[DFT-r2SCAN] CsCo2S2 [#139]: Co 3d partial density of states at the Fermi level per eV per Co atom = 0.98, S 3p partial density of states at the Fermi level per eV per S atom = 0.079
[DFT-r2SCAN] Cs2RbPO4 [#44]: electron effective mass along the b axis = 0.46 m0, effective electron mass in the a direction = 0.58 m0, electron mass parallel to the c-axis = 0.64 m0
[r2SCAN+rVV10] Y2SnTe4 [#12]: energy spacing of the two uppermost valence bands = 0.54 eV
[DFT-r2SCAN] Cs2GeF4 [#11]: per-atom electron population of the occupied F(2p) states = 5.7, centroid of the occupied F 2p PDOS (E_VBM = 0) = -2.52 eV
[DFT-r2SCAN] ZrNb3Al2C2 [P3m1] (remark: metallic, and in good metals electrons carry most of the heat): electron thermal conductivity k_e at room temperature (WF law) = 24 W/m·K, K/G = 1.47, longitudinal sound velocity = 7.28 km/s, v_t = 4.34 km/s, average speed of sound = 4.81 km/s, Debye temperature = 578 K, minimum lattice thermal conductivity = 1.5 W/m·K
[r2SCAN+U+rVV10] Cs3TlV2Cl9 [#12]: V_zz(Tl) = -4.47 ×10²¹ V/m², η of the EFG at Tl = 0.15, V_zz(V) = -3.72 ×10²¹ V/m², η of the EFG at V = 0.13, absolute value of the nuclear quadrupole coupling constant of vanadium = 4.68 MHz, highest-frequency V NQR line = 1.00 MHz
[r2SCAN+rVV10] C9H13NO3 [#2]: average electron effective mass = 4.20 m0
[DFT-HSE06] Cs3Mn2Br8 [#166]: computed bandgap E_g for a single spin orientation = 5.62 eV
[DFT-HSE06] Bi2FePd3O8 [P-1]: maximum magnitude of the atomic-sphere moment μ(Fe) = 4.00 μB, maximum magnitude of the atomic-sphere moment μ(O) = 0.10 μB
[r2SCAN+U] CsAgCeBr5 [#15]: energy above the convex hull = 44 meV/atom, density ρ = 4.01 g/cm3
[DFT-r2SCAN] fcc Pr [Fm-3m]: Pr–Pr nearest-neighbor distance = 3.73 Å
[DFT-r2SCAN] Nb2WFe [#123]: average atomic basin volume of niobium from Bader analysis = 14.7 Å3, average atomic basin volume of tungsten from Bader analysis = 19.1 Å3, average atomic basin volume of iron from Bader analysis = 15.1 Å3